{"compound": "amorphous In-Ga oxide (In:Ga = 2:1)", "system": "O atom (bonded to 3 In; 3.93 Å from the defect) at interstitial H (charge -1; as H on metal; nearest metals In at 1.8 Å, In at 2.0 Å, In at 2.1 Å, Ga at 3.2 Å and In at 3.5 Å)", "method": "r²SCAN", "remark": "not checked against measurements; a learned potential made the glass; usually not the lowest form at this charge; without the cell's charged background, about 0.2 eV higher per unit of positive charge; with the core hole its sign may differ", "initial-state chemical shift of the O 1s binding energy from its mean in the defect-free film [eV]": -0.67, "initial-state O 1s core-level shift (CLS) from the same atom's binding energy in the pristine structure [eV]": -0.28}
{"compound": "amorphous In-Ga-Zn-O (In:Ga:Zn = 3:2:1)", "system": "O atom (bonded to 1 In and 2 Ga; 3.94 Å from the defect) at interstitial H (charge -1; as H on metal; nearest metals Ga at 1.5 Å, In at 2.3 Å, Ga at 3.4 Å, Ga at 3.7 Å and Zn at 3.8 Å)", "method": "r²SCAN", "remark": "not checked against measurements; a learned potential made the glass; usually not the lowest form at this charge; includes a lasting rearrangement of the glass; without the cell's charged background, about 0.2 eV higher per unit of positive charge; with the core hole its sign may differ", "initial-state chemical shift of the O 1s binding energy from its mean in the defect-free film [eV]": -0.08, "initial-state O 1s core-level shift (CLS) from the same atom's binding energy in the pristine structure [eV]": -0.03}
{"compound": "a-GaZnO (Ga:Zn = 5:1)", "system": "O atom (bonded to 3 Ga and 1 Zn; to 2 Ga and 1 Zn without the defect; 2.88 Å from the defect) at an O vacancy (charge +2; the missing O was bonded to 2 Ga and 1 Zn; nearest metals Zn at 2.2 Å, Ga at 2.4 Å, Ga at 2.9 Å, Zn at 3.3 Å and Ga at 3.3 Å)", "method": "r²SCAN", "remark": "not checked against measurements; a learned potential made the glass; includes a lasting rearrangement of the glass; without the cell's charged background, about 0.2 eV higher per unit of positive charge; with the core hole its sign may differ", "initial-state chemical shift of the O 1s binding energy from its mean in the defect-free film [eV]": 0.34, "initial-state O 1s core-level shift (CLS) from the same atom's binding energy in the pristine structure [eV]": 0.48}
{"compound": "amorphous In-Ga-Zn-O (In:Ga:Zn = 2:3:1)", "system": "O atom (bonded to 2 In, 1 Ga and 1 Zn; 2.47 Å from the defect) at an O vacancy holding two H (charge +2; as one H on metal and a hydroxyl; the missing O was bonded to 1 In and 2 Ga; nearest metals Ga at 1.9 Å, In at 2.1 Å, Ga at 2.5 Å, In at 3.1 Å and Ga at 3.5 Å)", "method": "r²SCAN", "remark": "not checked against measurements; a learned potential made the glass; without the cell's charged background, about 0.2 eV higher per unit of positive charge; with the core hole its sign may differ", "initial-state chemical shift of the O 1s binding energy from its mean in the defect-free film [eV]": 0.19, "initial-state O 1s core-level shift (CLS) from the same atom's binding energy in the pristine structure [eV]": 0.18}
{"compound": "amorphous Ga-Zn oxide (Ga:Zn = 2:1)", "system": "O atom (bonded to 2 Ga and 1 Zn; 3.17 Å from the defect) at interstitial H (charge -1; as a hydroxyl; nearest metals Ga at 2.4 Å, Zn at 2.4 Å, Zn at 2.5 Å, Ga at 3.0 Å and Ga at 3.4 Å)", "method": "r²SCAN", "remark": "not checked against measurements; a learned potential made the glass; metals trap two of the electrons; includes a lasting rearrangement of the glass; without the cell's charged background, about 0.2 eV higher per unit of positive charge; with the core hole its sign may differ", "initial-state chemical shift of the O 1s binding energy from its mean in the defect-free film [eV]": 0.12, "initial-state O 1s core-level shift (CLS) from the same atom's binding energy in the pristine structure [eV]": 0.05}
{"compound": "a-GaZnO (Ga:Zn = 1:1)", "system": "O atom (of a hydroxyl; neighbours Ga at 1.86 Å (which has 5 O), Zn at 1.94 Å (4 O); H at 0.983 Å; 0.98 Å from the defect) at interstitial H (charge -1; as a hydroxyl; nearest metals Zn at 2.4 Å, Ga at 2.5 Å, Ga at 2.6 Å, Zn at 2.7 Å and Ga at 3.0 Å)", "method": "r²SCAN", "remark": "not checked against measurements; a learned potential made the glass; metals trap two of the electrons; includes a lasting rearrangement of the glass; without the cell's charged background, about 0.2 eV higher per unit of positive charge; with the core hole its sign may differ", "initial-state chemical shift of the O 1s binding energy from its mean in the defect-free film [eV]": 0.21, "initial-state O 1s core-level shift (CLS) from the same atom's binding energy in the pristine structure [eV]": 0.37}
{"compound": "amorphous In-Ga oxide (In:Ga = 1:5)", "system": "O atom (bonded to 1 In and 2 Ga; 2.17 Å from the defect) at an O vacancy (charge 0; the missing O was bonded to 1 In and 2 Ga; nearest metals Ga at 1.3 Å, Ga at 1.8 Å, In at 2.4 Å, Ga at 3.3 Å and Ga at 3.6 Å)", "method": "r²SCAN", "remark": "not checked against measurements; a learned potential made the glass; with the core hole its sign may differ", "initial-state chemical shift of the O 1s binding energy from its mean in the defect-free film [eV]": -0.21, "initial-state O 1s core-level shift (CLS) from the same atom's binding energy in the pristine structure [eV]": 0.17}
{"compound": "amorphous In-Ga-Zn-O (In:Ga:Zn = 2:1:3)", "system": "O atom (bonded to 2 In, 1 Ga and 1 Zn; 3.90 Å from the defect) at interstitial H (charge -1; as H on metal; nearest metals Ga at 1.6 Å, In at 2.1 Å, In at 2.9 Å, Zn at 3.4 Å and Ga at 3.7 Å)", "method": "r²SCAN", "remark": "not checked against measurements; a learned potential made the glass; usually not the lowest form at this charge; includes a lasting rearrangement of the glass; without the cell's charged background, about 0.2 eV higher per unit of positive charge; with the core hole its sign may differ", "initial-state chemical shift of the O 1s binding energy from its mean in the defect-free film [eV]": -0.34, "initial-state O 1s core-level shift (CLS) from the same atom's binding energy in the pristine structure [eV]": -0.04}
{"compound": "a-InZnO (In:Zn = 5:1)", "system": "O atom (bonded to 4 In; 2.98 Å from the defect) at an O vacancy holding two H (charge +2; as one H on metal and a hydroxyl; the missing O was bonded to 3 In; nearest metals In at 2.0 Å, In at 2.3 Å, In at 2.7 Å, Zn at 2.8 Å and In at 3.5 Å)", "method": "r²SCAN", "remark": "not checked against measurements; a learned potential made the glass; without the cell's charged background, about 0.2 eV higher per unit of positive charge; with the core hole its sign may differ", "initial-state chemical shift of the O 1s binding energy from its mean in the defect-free film [eV]": 0.26, "initial-state O 1s core-level shift (CLS) from the same atom's binding energy in the pristine structure [eV]": -0.03}
{"compound": "amorphous In-Ga-Zn oxide (In:Ga:Zn = 1:4:1)", "system": "O atom (bonded to 1 In and 2 Ga; 3.00 Å from the defect) at an O vacancy (charge 0; the missing O was bonded to 3 Ga; nearest metals Ga at 1.5 Å, Ga at 1.7 Å, Ga at 2.5 Å, Ga at 3.3 Å and Ga at 3.5 Å)", "method": "r²SCAN", "remark": "not checked against measurements; a learned potential made the glass; with the core hole its sign may differ", "initial-state chemical shift of the O 1s binding energy from its mean in the defect-free film [eV]": -0.23, "initial-state O 1s core-level shift (CLS) from the same atom's binding energy in the pristine structure [eV]": -0.18}
{"compound": "amorphous InGaZnO4", "system": "O atom (bonded to 1 In and 2 Zn; to 1 In and 3 Zn without the defect; 2.93 Å from the defect) at an O vacancy with one H 2.2 Å away (charge -1; as H on metal; the missing O was bonded to 1 Ga and 2 Zn; the metals nearest to the vacant site are Zn at 1.6 Å, Ga at 1.7 Å, Zn at 1.7 Å, Zn at 2.7 Å and Zn at 3.3 Å)", "method": "r²SCAN", "remark": "not checked against measurements; a learned potential made the glass; it may ionize in a larger cell; metals trap two of the electrons, and in HSE06 such forms are almost never as stable as charge +1; without the cell's charged background, about 0.2 eV higher per unit of positive charge; with the core hole its sign may differ", "initial-state chemical shift of the O 1s binding energy from its mean in the defect-free film [eV]": -0.27, "initial-state O 1s core-level shift (CLS) from the same atom's binding energy in the pristine structure [eV]": -0.48}
{"compound": "amorphous Ga2O3", "system": "O atom (bonded to 4 Ga; to 3 Ga without the defect; 3.33 Å from the defect) at interstitial H (charge -1; as a hydroxyl; nearest metals Ga at 2.4 Å, Ga at 2.4 Å, Ga at 2.6 Å, Ga at 2.6 Å and Ga at 2.6 Å)", "method": "r²SCAN", "remark": "not checked against measurements; a learned potential made the glass; metals trap two of the electrons; includes a lasting rearrangement of the glass; without the cell's charged background, about 0.2 eV higher per unit of positive charge; with the core hole its sign may differ", "initial-state chemical shift of the O 1s binding energy from its mean in the defect-free film [eV]": -0.61, "initial-state O 1s core-level shift (CLS) from the same atom's binding energy in the pristine structure [eV]": -0.24}